Computed values

Within rev-vdW-DF2, a (001)-cut slab of Ba2SnO4 (thickness t ≈ 13 Å) is found to have an electron affinity χ of 1.68 eV.
A freestanding sheet of SnPt2S3Se3 (space group #8) (2-layer stack) was studied in LDA (remark: doubtful), where its electron affinity χ equals 4.97 eV.
a NaAgO(110) slab (space group #216) (9.9 Å thick film) was studied in r2SCAN, where its electron affinity χ equals 3.29 eV.
Within r2SCAN+D3(BJ), the (11-20) surface of CdS (space group P63/mmc) (3.8 Å film) is found to have an electron affinity χ of 4.22 eV. As measured, CdS (P63mc) has an electron affinity of 4.5 eV (approximate value).
Within LDA, a freestanding sheet of CaSnF2I2 (space group #99) (2-layer stack) (remark: doubtful) is found to have an electron affinity χ of 3.82 eV.
A freestanding sheet of In6Te2Se3S (space group #8) (2-layer stack) was studied in PBE+D3(BJ), where its electron affinity χ equals 4.43 eV.
A sheet of InTe (space group R3m) (2 layers) was studied in LDA (remark: doubtful), where its electron affinity χ equals 4.43 eV.
a ZnSiN2(11-20) slab (space group #156) (6.1 Å thick film) was studied in HSE06@PBE, where its electron affinity χ equals 3.66 eV.
Within HSEsol, a Ga3As2Sb(11-20) slab (space group #156) (8.2 Å thick film) is found to have an electron affinity χ of 3.87 eV.
The (11-20) surface of ferroelectric LiNbO3 (space group R3c) (10.4 Å film) was studied in HSE06@PBE, where its electron affinity χ equals 2.81 eV. Measurements on LiNbO3 (R3c) find an electron affinity of 1.5 eV.
a Mg2CdZnO4(11-20) slab (space group #160) (6.2 Å thick film) was studied in HSE06, where its electron affinity χ equals 3.73 eV.
Within LDA, the (11-20) surface of B2AsSb (space group R3m) (3.5 Å film) is found to have an electron affinity χ of 4.36 eV.
Within PBE, a sheet of SnGeSe2 (space group Pmc21) (2 layers) (remark: doubtful) is found to have an electron affinity χ of 4.03 eV.
The (010) surface of Li2CuO2 (space group Immm) (3.7 Å film) was studied in r2SCAN, where its electron affinity χ equals 2.40 eV.
Within r2SCAN+D3(BJ), a sheet of Al2InGaSe4 (remark: doubtful) is found to have an electron affinity χ of 3.89 eV.
A sheet of LaOI (space group P4/nmm) (2 layers) was studied in revPBE+D3(BJ), where its electron affinity χ equals 3.06 eV.
Within PBE, an InGaPAs(11-20) slab (space group #156) (6.1 Å thick film) is found to have an electron affinity χ of 4.47 eV.
Within HSE06@PBE, an ordered Ga0.5Al0.5P(11-20) slab (space group #156) (7.8 Å thick film) is found to have an electron affinity χ of 3.64 eV.
Within rev-vdW-DF2, a freestanding sheet of GeBiSbTe4 (space group #160) (1-layer) is found to have an electron affinity χ of 4.36 eV.
an ordered ZnSe0.5Te0.5(11-20) slab (space group #156) (10.3 Å thick film) was studied in PBEsol, where its electron affinity χ equals 3.72 eV.
a tetragonal ZrO2(100) slab (5.4 Å thick film) was studied in r2SCAN, where its electron affinity χ equals 1.89 eV. As measured, ZrO2 (phase not stated) has an electron affinity of 2.5 eV.
a corundum-type In2O3(0001) slab (9.8 Å thick film) was studied in r2SCAN+rVV10, where its electron affinity χ equals 4.89 eV. When In2O3 (Ia-3) is measured, the electron affinity is 4.3 eV.
Within HSE06@PBE, a freestanding sheet of ZrNBr is found to have an electron affinity χ of 3.83 eV.
a zinc-blende AlAs(110) slab (4.1 Å thick film) was studied in PBE+D3(BJ), where its electron affinity χ equals 3.74 eV. Measurements on AlAs (F-43m) find an electron affinity of 3.5 eV (300 K).
A (100) film of GeTe (about 12 Å thick) was studied in rev-vdW-DF2, where its electron affinity χ equals 3.82 eV.
a cotunnite-type CaH2(010) slab (space group #62) (7.1 Å thick film) was studied in SCAN, where its electron affinity χ equals 1.03 eV.
Within PBE, a GaAl2As2Sb(010) slab (space group #8) (8.4 Å thick film) is found to have an electron affinity χ of 4.05 eV.
Within PBE0@PBE, the (100) surface of BaClBr (space group P4/nmm) (7.4 Å film) is found to have an electron affinity χ of 1.72 eV.
a CdSiO3(100) slab (space group #12) (6.7 Å thick film) was studied in LDA, where its electron affinity χ equals 5.22 eV.
Within PBE, a (10-10)-cut slab of ZnS (about 13 Å thick, with tellurium in place of the outermost sulfur) is found to have an electron affinity χ of 3.68 eV.
a B1 PbSe(001) slab (9.2 Å thick film) was studied in PBE, where its electron affinity χ equals 3.72 eV. In the lab, PbSe (Fm-3m) shows an electron affinity of 4.2 eV.
an alpha-NaS(10-10) slab (17.5 Å thick film) was studied in PBEsol, where its electron affinity χ equals 3.47 eV.